DFT results

monoclinic HfO2 (P21/c), Ti on Hf's site, in its lowest form at each charge | r²SCAN (remark: not checked against measurements) | V_rel (q = 0): -4.8 Å3 | dE_f/dε for biaxial strain in the (001) plane, tension positive, q = 0: 103 meV/% | strain derivative of the defect formation energy under uniaxial tension along [100], charge state 0: 29 meV/%
bixbyite In2O3, molybdenum substituting for indium (Mo_{In}), in its lowest form at each charge | HSE (remark: not checked against measurements) | trace of the relaxation volume tensor for q = +2, E_F at the VBM: -2.4 Å3 | relaxation volume in charge state +2 with the Fermi level at the conduction band minimum: 9.5 Å3
InP, hydrogen–boron defect pair (H_{i}–B_{In}), in its lowest form at each charge | HSE | trace of the relaxation volume tensor for q = +1, E_F at the VBM: -16.0 Å3 | relaxation volume in charge state +1 with the Fermi level at the conduction band minimum: -1.8 Å3 | slope of defect formation energy vs. (001) biaxial tensile strain, charge state +1, Fermi level at VBM: 64 meV/% | strain derivative of the defect formation energy for uniaxial stress along [110] (tensile strain positive), charge state +1, E_F at the VBM, minimum over defect orientations: -5 meV/% | formation energy change per unit tensile strain under [110] uniaxial stress, highest value over orientations, q = +1, E_F at the valence band maximum: 69 meV/%
InGaZnO4 (P2/m), Li on Zn's site next to W on In's site, with its cations ordered, in its lowest form at each charge | HSE (remark: not checked against measurements) | V_rel (q = 0): -5.0 Å3